Simulation summary

## Cs<sub>5</sub>Cl<sub>4</sub> (No. 12)
PBE results
average volume per atom: 50.9 Å^3/atom